Simulation summary

We ran HSE06 on r²SCAN geometries on an O atom (bonded to 3 In and 1 Zn; 3.07 Å from the defect) at an O vacancy (charge 0; the missing O was bonded to 2 In, 1 Ga and 1 Zn; nearest metals Ga at 1.6 Å, In at 1.9 Å, Zn at 2.0 Å, In at 2.3 Å and In at 3.6 Å) in amorphous InGaZnO4 (cooled at 270 K/ps) (remark: such values missed their lab check; a learned potential made the glass) and found that its ¹⁷O quadrupole coupling constant (C_Q) is 3.66 MHz.